First-principles data

At the rev-vdW-DF2 level, SiHN(C(CH3)(NCH(CH3)2))(CH(CH3)2) adsorbed on the Si termination of CoSi2(111) shows a minimum adsorbate–surface N–Si distance of 1.93 Å, a minimum adsorbate–surface Si–Co distance of 2.21 Å, a shortest adsorbate-surface Si-Si bond length of 2.31 Å, a longest C-C bond length in the adsorbate of 1.53 Å, a max. C-N bond length (adsorbate) of 1.50 Å and an adsorbate N–Si bond length of 1.84 Å.